Formula & Space group & System & Method & Remark & Result \\
\hline
beta-Ga2O3 & C2/m & Fe on Ga's site next to S on O's site, in its lowest form at each charge & DFT-HSE06 & not checked against measurements & relaxation volume ΔV$_{rel}$ of the 0 charge state 12.5 Å^3 \\
rutile GeO2 & P42/mnm & Cd on Ge's site, charge -1, spin 1/2, about D2h symmetry, nucleus: Ge with 6 O at 1.85 to 1.91 Å, 3.45 Å from the atom with the most spin, mean of 4 alike & DD-PBE0 on HSE06 geometries & - & nuclear quadrupole coupling constant C$_{Q}$ of ⁷³Ge 12.0 MHz; atomic spin population (Voronoi partitioning) -0.001 electrons \\
the aqueous cleavage of the Hf-O bond of HfF3-OSi(OH)3 (a cluster model of a silicate of Hf) by F⁻ & - & 3 further explicit waters, etchant at 1 mol/L, a path on which the metal first binds the new group & ωB97M-V/SMD//B3LYP-D4 & this method missed its lab check; the change with temperature is unreliable; the metal has fewer neighbors than in many solids, so may react far more easily than its film; the metal may hold too few waters; ωB97M-V's barriers on metals are below measured ones; forms with a further bridge, which can be much lower, were left out & overall free-energy barrier ΔG‡ (80 °C, largest climb from the reactants or any earlier minimum) 53.0 kJ/mol; common logarithm of the transition-state theory (TST) rate per bond per second in 1 molar etchant at 80 °C 5.0 \\
SiO2 & P41212 & α-cristobalite structure, in tension along [001], other stresses relaxed & DFT-r2SCAN & past the first instability in r2SCAN & minimum Si–O distance at maximum stress among atoms that are neighbors in the unstrained crystal 1.73 Å; max. Si-O interatomic distance at max. stress (zero-strain neighbor list) 1.76 Å \\
Si$_{2}$Cl$_{6}$ adsorbed on a bare AlN(10-10) slab & - & coverage 1.08 per nm², intact & r2SCAN+rVV10 & not checked against measurements; at best metastable, as a reacted form is lower in r2SCAN+rVV10 & ΔE$_{ads}$ (negative means binding) -1.13 eV \\
fluorinated wurtzite ZnO(0001), with 5.6 bridging F per nm² & - & etch step *ZnF2 + *O + HF(g) + H2O(g) → *ZnF2-F + *O-H + H2O(g), where F is shared with Zn and Zn (HF splitting its H-F bond over ZnF2 and O, with H2O as the proton's relay), 1.08 nm² cell & RPBE//r2SCAN+rVV10 & not checked against measurements; a higher saddle may lie on the way; other bonds change too; the barrier may be largely the molecule's release from another site; the polar slab has an unscreened field & overall activation barrier including product desorption (maximum energy increase from any state to a subsequent one) 1.41 eV \\
clean Si(111)-(2×2) adatom surface & - & band of the antisymmetric Si-Cl stretch of Cl bonded to Si (one mode per cell) at the reacting site after the step SiH2Cl2(g) → SiHCl2* + H* (at an adatom and the nearest rest atom (bare Si and bare Si)), 1.5 nm² cell & r2SCAN+rVV10 & the product may have lower forms & ν̃_harm 562 cm^-1 \\
the reaction Al(CH3)2Cl* + RuCl4* → Al(CH3)2Cl2* + RuCl3* on Al/Ru-terminated RuAl(110) & - & - & RPBE//rev-vdW-DF2 & close to its periodic image, so may depend on the cell's size; only an estimate, as no saddle converged; further bonds break past the saddle & transition-state energy relative to the separately adsorbed reactants 1.91 eV \\
gas-phase dissociative electron attachment e⁻ + PtMe3(NH2) → PtMe2(NH2)⁻ + CH3 & - & - & CCSD(T)//ωB97X-D3(BJ) & not checked against measurements & 0 K thermochemical threshold energy -0.10 eV \\
two-layer GaS in parallel orientation (lower layer AbbA, upper layer BccB) & - & under a vertical pressure of 1 GPa, sites lettered from the bottom, anions in capitals & HSE06 on r2SCAN+rVV10 geometries & not checked against measurements & VBM energy at 0.13 of the way from Γ to K, with the vacuum level above the slab set to zero -6.424 eV; fraction of the VBM state localized on layer 1 from the bottom 50 %; fraction of the VBM state localized on layer 2 from the bottom 50 %; CBM energy at the M point referenced to the top-surface vacuum level -3.660 eV; layer-resolved CBM weight (layer 1, numbered bottom to top) 48 %; layer-resolved CBM weight (layer 2, numbered bottom to top) 52 % \\
Ir(111)-(2×2) with 0.25 ML of O in fcc sites & - & C atom (in C7H9; bonded to H and 2 C, and to Ir of the surface; one of 2 alike) of the adsorbed product of the step Ru(EtCp)2 → Ru(EtCp)* + EtCp*, coverage 0.98 per nm² & RPBE ΔSCF on r2SCAN+rVV10 geometries & not checked against measurements; the product may have lower forms & core-level C 1s binding-energy shift (relative to C bonded to H, 2 C and Ru in gaseous Ru(EtCp)2, the lower in binding energy of 2 such, after adding the adsorbate-free surface's work function) -0.51 eV \\
amorphous gallium zinc oxide with an atomic Ga:Zn ratio of 2:1 & - & O atom (neighbours Ga at 1.79 Å (which has 4 O), Ga at 1.82 Å (5 O); 3.53 Å from the defect) at an O vacancy with one H 3.0 Å away (charge -1; as H on metal; the missing O was bonded to 2 Ga and 2 Zn; the metals nearest to the vacant site are Ga at 1.1 Å, Ga at 1.7 Å, Zn at 2.5 Å, Ga at 3.2 Å and Zn at 3.4 Å) & LAK ΔSCF on r2SCAN geometries & not checked against measurements; a learned potential made the glass; metals trap two of the electrons; includes a lasting rearrangement of the glass; without the cell's charged background, about 0.2 eV higher per unit of positive charge & O 1s core-level binding energy shift relative to the O average in the defect-free film -0.97 eV \\
hydroxyl-covered (0001) face of alpha-Al$_{2}$O$_{3}$ with 15.3 bridged OH groups/nm² & - & band of the bend of OH bonded to two Al (the 2nd highest in wavenumber of 3 such; 3 modes per cell) at the reacting site after the step Ru(chd)(CO)3 → Ru(chd)(CO)2* + CO (chd = 1,3-cyclohexadiene), 1.4 nm² cell & r2SCAN+rVV10 & such values missed their lab check in r2SCAN+rVV10; the product may have lower forms; less sure, as it couples to atoms that were held & intensity-weighted harmonic frequency ΣI_iω_i/ΣI_i 823 cm^-1 \\
amorphous indium gallium oxide with an atomic In:Ga ratio of 2:1 & - & O atom (bonded to 4 In; 3.20 Å from the defect) at interstitial H (charge -1; as a hydroxyl; nearest metals In at 2.5 Å, Ga at 2.6 Å, In at 2.6 Å, In at 2.7 Å and In at 3.3 Å) & LAK on r2SCAN geometries & such values missed their lab check; a learned potential made the glass; metals trap two of the electrons, and in HSE06 such forms are almost never as stable as charge +1 & NQCC C_Q for ¹⁷O 4.24 MHz \\
F on O's site in amorphous In-Ga-Zn oxide (In:Ga:Zn = 1:2:1) & - & at an O site originally bonded to Ga at 1.85 Å, Zn at 1.94 Å, In at 2.27 Å & HISS & a learned potential made the glass; not checked against measurements; one site in one model & Fermi level, counted upwards from the conduction band minimum, at which the ion takes two electrons and parts into a neutral O vacancy and a distant ion (charge +1) 0.16 eV \\
amorphous indium gallium oxide with an atomic In:Ga ratio of 1:2 & - & Ga atom (bonded to 6 O at 1.87 to 2.25 Å), defect-free, quenched sample 6 & HSE06 on r2SCAN geometries & such values missed their lab check; a learned potential made the glass & ⁷¹Ga NMR quadrupolar coupling parameter C_Q -28.7 MHz \\
a-InGaZnO (In:Ga:Zn = 2:1:3) & - & In atom (bonded to 6 O; 2.80 Å from the defect) at an O vacancy holding two H (charge 0; as two H on metals; the missing O was bonded to 3 In and 1 Zn; nearest metals In at 2.0 Å, Zn at 2.3 Å, In at 2.5 Å, In at 2.5 Å and Zn at 2.6 Å) & HSE06 on r2SCAN geometries & such values missed their lab check, which had only other elements; a learned potential made the glass & C_Q (e²qQ/h) of ¹¹⁵In -222 MHz \\
polar orthorhombic (Pca21) HfO2 with Ti on 6.25% of the cation sites & - & clamped to the polar phase's (111) plane at -2% biaxial strain, in its own lowest orientation, one quasi-random Hf30Ti2O64 cell & DFT-PBEsol & not checked against measurements & energy difference from the polar Pca2_1 film, E − E$_{film}$(Pca2_1) -0.4 meV per formula unit \\
vacancy-compensated Sr-doped Hf$_{0.5}$Zr$_{0.5}$O$_{2}$ in the antipolar Pbca structure, 3.12% Sr on cation sites, 1.56% V_O on O sites & - & clamped to the polar phase's (111) plane at +2% biaxial strain, in its own lowest orientation, one quasi-random Zr16Hf15SrO63 cell & DFT-r2SCAN & not checked against measurements & energy difference from the polar Pca2_1 film, E − E$_{film}$(Pca2_1) -3.1 meV per formula unit \\
4H-carborundum & - & O-Sc pair ($\mathrm{O_{C}}$–$\mathrm{Sc_{Si}}$), 4H polytype, charge 0, spin 1/2, on the hexagonal site of C and the quasi-cubic site of Si, about C1 symmetry, nucleus: Si with 3 C at 1.86 to 1.87 Å, with the most spin & r2SCAN on HSE06 geometries & - & atomic spin population (Voronoi partitioning) 0.446 electrons \\
free-standing (111) slab of polar orthorhombic (Pca21) Hf$_{0.5}$Zr$_{0.5}$O$_{2}$ with 3 cation layers & - & polar axis c, Hf and Zr in alternate planes, with 4 × (O replaced by 2 F) on each face per 45 Å² cell & one-shot HSE06 on r2SCAN+rVV10 orbitals and geometries & not checked against measurements; it may have no barrier to the lower form; only metastable; the k-mesh can miss a band edge & electron affinity from the bulk CBM at the negative polar surface 4.92 eV \\
hexagonal La2O3 & P-3m1 & Co on La's site, net spin 2 μB at charge -2 and 1 μB at charge -3 & HISS + one-dimensional multiphonon theory with HSE06 coupling & it has rearranged away from the named sites; a lower electronic state was found; a real capture probably passes through an excited state; other routes probably dominate; such values missed their lab check badly, and real capture can be far faster & direct nonradiative multiphonon electron capture cross section at T = 300 K, initial charge state -2 4.9e-22 cm² \\
Rh(hfac)(CO)$_{2}$* → Rh(hfac)(CO)* + CO* on Rh(111) at 23.5 B per nm² precoverage & - & 1.57 nm² cell, hfac: hexafluoroacetylacetonate & harmonic transition-state theory on r2SCAN+rVV10//rev-vdW-DF2 & the same calculation in rev-vdW-DF2 missed its lab check on clean surfaces' barriers; the layer has a lower arrangement that the search missed; the barrier may be too high, as the path starts above the reactants' lowest state; the surface itself rearranges; the search may have missed a lower arrangement of the layer; the slab's lower magnetic state isn't used; may be too fast, as any rise to the separated fragments isn't counted & log₁₀ of the surface reaction probability per collision from the gas phase at 300 °C 0.0 \\
amorphous indium gallium oxide with an atomic In:Ga ratio of 3:1 & - & O atom (bonded to 4 In; 3.24 Å from the defect) at interstitial H (charge -1; as H on metal; nearest metals In at 1.8 Å, In at 1.9 Å, In at 3.0 Å, In at 3.1 Å and In at 3.1 Å) & DFT-r2SCAN & such values missed their lab check; a learned potential made the glass; usually not the lowest form at this charge & NQCC C_Q for ¹⁷O -1.57 MHz; asymmetry η$_{Q}$ of the quadrupole coupling tensor 0.87 \\
zinc-blende indium monophosphide & F-43m & Bi substitutional on In ($\mathrm{Bi_{In}}$), net spin 0 μB at charge +2 and 1 μB at charge +1 & HSE06 + one-dimensional multiphonon theory & other routes probably dominate; such values missed their lab check badly, and real capture can be far faster & hole-capture cross section of the +1 charge state at 300 K, direct multiphonon process 3.6e-19 cm²; hole-capture cross section of the +1 charge state at 150 K, direct multiphonon process 1.7e-19 cm²; hole-capture cross section of the +1 charge state at 450 K, direct multiphonon process 4.7e-19 cm²; direct multiphonon rate coefficient for hole capture at T = 300 K into the defect with initial charge q = +1 5.1e-12 cm³/s; thermal activation energy of σ$_{p}$ near 300 K, hole capture by the defect in charge state +1 0.02 eV \\
an O vacancy near the interface of amorphous Y2O3 on amorphous SiO2 & - & 1.7 Å into the amorphous Y2O3 from interface 1, at a site bonded to 4 Y & DFT-HSE06 & one site in one model; the glass itself may hold the carrier; not converged with the cell's size; a lower structure may be missing; this method missed its lab check & +2/0 trap level above the valence band edge of amorphous Y$_{2}$O$_{3}$ 4.18 eV; (+2/0) charge transition level below the CBM of amorphous Y$_{2}$O$_{3}$ 0.97 eV; +2/0 trap level above the valence band edge of amorphous SiO$_{2}$ 5.66 eV; (+2/0) charge transition level below the CBM of amorphous SiO$_{2}$ 1.81 eV \\
a-InGaZnO (In:Ga:Zn = 2:3:1) & - & Ga atom (with a share of the trapped electrons; neighbours O at 1.86, 1.87 and 1.97 Å; nearest metal Ga at 2.39 Å; 2.34 Å from the defect) at interstitial H (charge -1; as a hydroxyl; nearest metals Ga at 2.3 Å, Zn at 2.5 Å, In at 2.6 Å, Ga at 3.1 Å and In at 3.1 Å) & HSE06 ΔSCF on r2SCAN geometries & not checked against measurements; a learned potential made the glass; metals trap two of the electrons, and in HSE06 such forms are almost never as stable as charge +1; includes a lasting rearrangement of the glass; without the cell's charged background, about 0.2 eV higher per unit of positive charge & Ga 2p core-level binding energy shift relative to the Ga average in the defect-free film -0.50 eV \\
zinc-blende boron monophosphide & F-43m & Re substitutional on B ($\mathrm{Re_{B}}$) & DD-RSH-CAM & a charge may not be stable & maximum stable charge state 1 e; lowest stable net charge 0.00 e \\
homogeneous gas reaction in which Ru(C$_{6}$H$_{6}$) oxidatively adds PH$_{3}$ to afford RuH(C$_{6}$H$_{6}$)(PH$_{2}$) & - & - & PW6B95-D3(BJ)//ωB97X-D3(BJ) (ωB97X-V for some structures) & the same calculation in ωB97M-V missed its lab check on transition metals' reaction enthalpies & ΔH$_{rxn}$ at 298 K -206.2 kJ/mol \\
ZrO$_{2}$ on Al$_{2}$O$_{3}$ (both amorphous) & - & O atom (bonded to 4 Zr at 2.11 to 2.50 Å; 2.1 Å from the defect's centre; 4.4 Å into the amorphous ZrO2 from the interface) at an O vacancy (charge +2; 5.5 Å into the amorphous ZrO2 from the interface) in a stack & r2SCAN ΔSCF on HSE06 geometries & atoms' shifts narrowly missed their lab check; one small model of the interface; includes a wider rearrangement of the stack & ΔBE(O 1s) vs. the interior mean of defect-free amorphous ZrO$_{2}$ 0.64 eV \\
Hf$_{0.5}$Zr$_{0.5}$O$_{2}$ in the monoclinic P21/c phase, Al substituting on 6.25% of cation sites and H on 3.12% of anion sites & - & stress-free, one quasi-random Hf15Zr15Al2O62H2 cell & DFT-PBEsol & not checked against measurements & ΔE relative to the polar Pca2_1 phase -47.5 meV per formula unit \\
In$_{2}$O$_{3}$ with an amorphous structure & - & reaction In-O + H2S → In-SH + H-O of one molecule with one In-O bond, at one 2.1 Å bond picked as typical, with the attacked In bonded to 5 O, and the leaving O to 4 In at angles of 99°, 106° and 126° to the bond, with the molecule beside it, before it reacts & r2SCAN+rVV10 & a learned potential made the glass; other bonds change too & In···O separation of the attacked centre and the leaving atom 2.32 Å; In–S distance (attacked atom to the molecule's S) 2.87 Å; distance of the transferred hydrogen atom from the molecule's sulfur atom 1.38 Å; leaving O–transferred H separation 2.45 Å \\